Computed values

When W on Si's site in 4H-SiC (P63mc) (4H polytype, quasi-cubic (k) Si site, neutral, 2 unpaired electrons, 1e20 defects/cm³, averaged over directions) is calculated with HSE06 (partly with r2SCAN force constants) + T-matrix and Boltzmann transport (remark: the same calculation in r2SCAN missed its lab check; leaves out scattering by the defect's spin or reorientation; from a small supercell, whose images affect the defect strongly), the LTC at 300 K with a 20 nm boundary MFP is 26.5 W/m-K, the LTC at 300 K with a 100 nm boundary MFP is 57.3 W/m-K and the LTC at 300 K with a 1000 nm boundary MFP is 88.0 W/m-K.